DFT results

We ran r2SCAN + Boltzmann transport on Pd2Be in I4/mmm (remark: this method missed its lab check) and found that its ρ_a(373 K), phonon-limited is 3.82 uOhm cm, its c-axis phonon-limited resistivity at 373 K is 6.25 uOhm cm and its direction-averaged phonon-limited resistivity at 373 K is 4.39 uOhm cm.

When the P-4m2 phase of Si3Ge with arsenic substituted for 2.08% of its silicon atoms (7.5×10²⁰ dopants per cm³) (ordered alloy, periodic array of neutral dopants, site beside 2 Si and 2 Ge, at the undoped r2SCAN lattice, site symmetry mm2, no spin-orbit coupling) is calculated with DFT-r2SCAN (remark: the same calculation in HSE06 missed its lab check; another form is close in energy, and other methods may prefer it), the optical effective mass m*_opt from rigidly filling the undoped host's conduction band with as many electrons is 0.444 m_0 and the unscreened intraband plasma energy ħω_p of the dopant-free host with the Fermi level rigidly shifted to the same electron density is 1.53 eV.